## hexagonal lanthana, Y–Y complex (Y_La–Y_La), charge +1, spin 1/2, about Cs symmetry
DD-PBE0 on HSE06 geometries results
total lanthanum spin population: 0.00 electrons
total oxygen spin population: 1.02 electrons
total yttrium spin population: -0.02 electrons